* non-crystalline HfO<sub>2</sub> with 6.7 surface OH groups per square nanometer, reaction O-H* + HfCl4 → O-HfCl3* + HCl at a full inhibitor layer of pyrrole (bound by pyrrole + OH* → C4H4N* + H2O; 3.3 per nm²), 1.19 nm² cell, gas at 10 Pa: transition-state theory on rev-vdW-DF2//r²SCAN+rVV10 (remark: not checked against measurements; from a constrained structure, not a true saddle; one patch of a glass that a learned potential made; the true top may be higher; with estimated vibrations) log10 of the net turnover frequency in s⁻¹ at 150 °C, neglecting competing reactions -5.3, log10 of the net turnover frequency in s⁻¹ at 250 °C, neglecting competing reactions -4.5, log10 of the net turnover frequency in s⁻¹ at 350 °C, neglecting competing reactions -4.0
* bare Mo(110), reaction Ru(EtCp)(NC4H4) → C11H12NRu* + H* (by C-H scission; Ru(EtCp)(NC4H4) = (ethylcyclopentadienyl)(pyrrolyl)ruthenium), 1.12 nm² cell, gas at 10 Pa: transition-state theory on optB88-vdW//r²SCAN+rVV10 (remark: r2SCAN+rVV10 missed its lab check on sticking probabilities; the adsorbed molecule has a nearly broken bond; with estimated vibrations) log10 of the net turnover frequency in s⁻¹ at 150 °C, neglecting competing reactions 4.2, log10 of the net turnover frequency in s⁻¹ at 250 °C, neglecting competing reactions 4.2, log10 of the net turnover frequency in s⁻¹ at 350 °C, neglecting competing reactions 4.1, log10 of the net turnover frequency in s⁻¹ at 450 °C, neglecting competing reactions 4.1
* bare Ru(0001), reaction EtI → I* + C2H5* (EtI = iodoethane), 1.01 nm² cell, gas at 10 Pa: transition-state theory on optB88-vdW//r²SCAN+rVV10 (remark: r2SCAN+rVV10 missed its lab check on sticking probabilities; its electronic state is in doubt; with estimated vibrations) log10 of the net turnover frequency in s⁻¹ at 150 °C, neglecting competing reactions 4.3, log10 of the net turnover frequency in s⁻¹ at 250 °C, neglecting competing reactions 4.3, log10 of the net turnover frequency in s⁻¹ at 350 °C, neglecting competing reactions 4.2, log10 of the net turnover frequency in s⁻¹ at 450 °C, neglecting competing reactions 4.2
* amorphous Si3N4 with 4.3 NH2 and 4.3 NH per nm², reaction C5H9O2* + H* → tBuCOOH at a full inhibitor layer of pivalic acid (bound by tBuCOOH + NH2* → C5H9O2* + NH3; 3.4 per nm²), 1.16 nm² cell: transition-state theory on HSE06-D3(BJ)//r²SCAN+rVV10 (remark: r2SCAN+rVV10 missed its lab check on layers' densities and losses; a higher saddle may lie on the way; its edge-sharing tetrahedra may be unusually reactive; one patch of a glass that a learned potential made; the loss may only thin the layer; the slab has a lower form) log10 of the net turnover frequency in s⁻¹ at 150 °C, neglecting competing reactions -26.6, log10 of the net turnover frequency in s⁻¹ at 250 °C, neglecting competing reactions -17.9, log10 of the net turnover frequency in s⁻¹ at 350 °C, neglecting competing reactions -12.2, log10 of the net turnover frequency in s⁻¹ at 450 °C, neglecting competing reactions -8.5